Simulation summary

Calculations on ordered K1.5Na0.5HOCl (Pm) with LDA (remark: doubtful: it includes the strain energy of another functional's geometry) yield an enthalpy of mixing ΔH_mix from the P21/m end members K2HOCl and Na2HOCl of 11.84 meV per atom.